Simulation summary

crystal, method, remark, activation barrier from the adsorbed reactant [eV]
bond scission of adsorbed CHC(O)CCHO that gives CHCC(CH)O* and O* on iridium (100), rev-vdW-DF2, "this method missed its lab check; the barrier may be too low, as DFT didn't follow the whole path", 1.09